Simulation summary

Compound	Method	Specific resistance [fΩ m²]
a Σ13(510) grain boundary in Cu, second form	r2SCAN (CP2K, on a learned potential's structure)	0.1459